compound  symmetry  system  functional  result
BaSrCaP2  Cmc21  -  r²SCAN+rVV10  lattice thermal conductivity along the most conductive direction at 300 K (BTE, r2SCAN) 2.29 W/mK
MgSn2O5  Cmcm  -  r2SCAN meta-GGA  lattice thermal conductivity along the most conductive direction at 300 K (BTE, r2SCAN) 11.69 W/mK
Cd6GeO8  Fm-3m  -  r2SCAN meta-GGA  lattice thermal conductivity along the most conductive direction at 300 K (BTE, r2SCAN) 5.01 W/mK
SmZnPO  R-3m  -  r2SCAN meta-GGA  lattice thermal conductivity along the most conductive direction at 300 K (BTE, r2SCAN) 10.71 W/mK
GST124  R3m  -  r²SCAN+D4  lattice thermal conductivity along the most conductive direction at 300 K (BTE, r2SCAN) 1.78 W/mK
Tb7Cu3Te12  P1  -  r2SCAN meta-GGA  lattice thermal conductivity along the most conductive direction at 300 K (BTE, r2SCAN) 1.58 W/mK
hafnium tungstate  C2/m  -  r²SCAN+rVV10  lattice thermal conductivity along the most conductive direction at 300 K (BTE, r2SCAN) 4.75 W/mK
barium zincate  P3121  -  r2SCAN meta-GGA  lattice thermal conductivity along the most conductive direction at 300 K (BTE, r2SCAN) 3.15 W/mK
CuAl2AsSe2  I-4m2  -  r2SCAN meta-GGA  lattice thermal conductivity along the most conductive direction at 300 K (BTE, r2SCAN) 10.04 W/mK
SrMg2Sb2  P-3m1  -  r²SCAN+rVV10  lattice thermal conductivity along the most conductive direction at 300 K (BTE, r2SCAN) 8.27 W/mK
strontium orthostannate  Pbam  temperature: 300  r2SCAN meta-GGA  lattice thermal conductivity along the most conductive direction at 300 K (BTE, r2SCAN) 11.93 W/mK; mean κ_lat at 300 K with no phonon–isotope scattering (r2SCAN phonon BTE) 9.08 W/mK; r2SCAN BTE 4ph share of heat-carrying phonon scattering at T = 300 K 4.7 %; κ-weighted median phonon MFP (r2SCAN, BTE, 300 K) 55.6 nm; r2SCAN phonon thermal conductivity in the a direction at 300 K from Boltzmann transport theory 6.86 W/mK; κL along b at 300 K (r2SCAN, phonon BTE) 8.28 W/mK
CuTaO3  R-3c  temperature: 300  r2SCAN meta-GGA  lattice thermal conductivity along the most conductive direction at 300 K (BTE, r2SCAN) 4.72 W/mK; mean κ_lat at 300 K with no phonon–isotope scattering (r2SCAN phonon BTE) 4.33 W/mK; r2SCAN BTE 4ph share of heat-carrying phonon scattering at T = 300 K 20.3 %; κ-weighted median phonon MFP (r2SCAN, BTE, 300 K) 6.1 nm; r2SCAN phonon thermal conductivity in the a direction at 300 K from Boltzmann transport theory 4.12 W/mK; κL along b at 300 K (r2SCAN, phonon BTE) 4.12 W/mK
Ag2GaBS4  I-4  -  r2SCAN meta-GGA  lattice thermal conductivity along the most conductive direction at 300 K (BTE, r2SCAN) 1.01 W/mK
MgHgTe2  P-4m2  -  r2SCAN meta-GGA  lattice thermal conductivity along the most conductive direction at 300 K (BTE, r2SCAN) 1.50 W/mK
InSCl  Pmmn  temperature: 300  r²SCAN+rVV10  lattice thermal conductivity along the most conductive direction at 300 K (BTE, r2SCAN) 8.71 W/mK; mean κ_lat at 300 K with no phonon–isotope scattering (r2SCAN phonon BTE) 5.00 W/mK; r2SCAN BTE 4ph share of heat-carrying phonon scattering at T = 300 K 11.0 %; κ-weighted median phonon MFP (r2SCAN, BTE, 300 K) 37.7 nm; r2SCAN phonon thermal conductivity in the a direction at 300 K from Boltzmann transport theory 8.71 W/mK; κL along b at 300 K (r2SCAN, phonon BTE) 5.10 W/mK
Hf3WN6  Cmc21  -  r2SCAN meta-GGA  lattice thermal conductivity along the most conductive direction at 300 K (BTE, r2SCAN) 7.20 W/mK